Calculated properties

orthorhombic MgMo2O5 (space group Cmcm) was studied in r2SCAN+U, where its maximum local moment m_max equals 1.01 Bohr magnetons, its saturation magnetic polarisation Js equals 0.00 T and its energy advantage of parallel spin alignment over the best alternative arrangement equals -34 meV per magnetic atom.
tetragonal Bi2MnO4 (space group P4/ncc) was studied in r2SCAN+U, where its maximum local moment m_max equals 4.00 Bohr magnetons, its saturation magnetic polarisation Js equals 0.00 T and its energy advantage of parallel spin alignment over the best alternative arrangement equals -82 meV per magnetic atom.
monoclinic IrMg2NiO6 (space group P2_1/c) was studied in DFT-r2SCAN, where its maximum local moment m_max equals 1.22 Bohr magnetons, its saturation magnetic polarisation Js equals 0.12 T, its magnitude of the spin polarisation of the Fermi-level density of states equals 99 % and its energy advantage of parallel spin alignment over the best alternative arrangement equals -73 meV per magnetic atom.
Within DFT-r2SCAN, L12 MnPt3 (space group Pm-3m) is found to have a maximum local moment m_max of 4.06 Bohr magnetons, a saturation magnetic polarisation Js of 0.89 T, a magnitude of the spin polarisation of the Fermi-level density of states of 22 % and an energy advantage of parallel spin alignment over the best alternative arrangement of 29 meV per magnetic atom. Experimentally, MnPt3 (Pm-3m) has an ordered moment of 3.6 μB (Cu3Au type, for Mn, 77 K, atomically ordered) and a saturation magnetisation of 0.8 T (AuCu3 type, 80 K).
Within r2SCAN+U+rVV10, infinite-layer CaCuO2 is found to have a maximum local moment m_max of 0.55 Bohr magnetons, a saturation magnetic polarisation Js of 0.00 T and an energy advantage of parallel spin alignment over the best alternative arrangement of -147 meV per magnetic atom. In the lab, CaCuO2 (P4/mmm) shows an ordered moment of 0.51 μB (for Cu).
K3ReN3 (space group P63/m) was studied in DFT-r2SCAN (remark: the magnetic order is undecided), where its maximum local moment m_max equals 0.27 Bohr magnetons, its saturation magnetic polarisation Js equals 0.00 T and its energy advantage of parallel spin alignment over the best alternative arrangement equals -1 meV per magnetic atom.
Within r2SCAN+U, Ag4Ni3O8 (space group C2/m) is found to have a maximum local moment m_max of 1.05 Bohr magnetons, a saturation magnetic polarisation Js of 0.00 T, a magnitude of the spin polarisation of the Fermi-level density of states of 81 % and an energy advantage of parallel spin alignment over the best alternative arrangement of 33 meV per magnetic atom.
Within DFT-r2SCAN, tetragonal GaMoZn2 (space group P4/mmm) (remark: the magnetic order is undecided) is found to have a maximum local moment m_max of 0.47 Bohr magnetons, a saturation magnetic polarisation Js of 0.11 T, a magnitude of the spin polarisation of the Fermi-level density of states of 52 % and an energy advantage of parallel spin alignment over the best alternative arrangement of 1 meV per magnetic atom.
monoclinic O4RuZn (space group P2/c) was studied in DFT-r2SCAN, where its maximum local moment m_max equals 0.80 Bohr magnetons, its saturation magnetic polarisation Js equals 0.00 T and its energy advantage of parallel spin alignment over the best alternative arrangement equals -47 meV per magnetic atom.
Within r2SCAN+U, orthorhombic LiO5V2 (space group Cmc2_1) is found to have a maximum local moment m_max of 0.60 Bohr magnetons, a saturation magnetic polarisation Js of 0.00 T and an energy advantage of parallel spin alignment over the best alternative arrangement of -13 meV per magnetic atom.
hexagonal Be3Mn (space group P6_3/mmc) was studied in DFT-r2SCAN, where its maximum local moment m_max equals 2.65 Bohr magnetons, its saturation magnetic polarisation Js equals 0.81 T, its magnitude of the spin polarisation of the Fermi-level density of states equals 2 % and its energy advantage of parallel spin alignment over the best alternative arrangement equals 54 meV per magnetic atom.
monoclinic CuO6Ta2 (space group P2_1/c) was studied in r2SCAN+U, where its maximum local moment m_max equals 0.75 Bohr magnetons, its saturation magnetic polarisation Js equals 0.00 T and its energy advantage of parallel spin alignment over the best alternative arrangement equals -5.2 meV per magnetic atom.